First-principles data

- CaSrHf₂O₆ in #123: SevenNet-0 (machine-learned potential) volume per atom 14 Å³/atom